Simulation summary

According to r2SCAN+U+rVV10, Co3(HPO3)2(OH)2 (R-3m) has an elastic shear modulus of 15 GPa and a tensile modulus of 40 GPa.

At the r²SCAN level, As4Ga6Ge3P8Zn3 (C2, #5) shows an elastic shear modulus of 53 GPa and a tensile modulus of 130 GPa.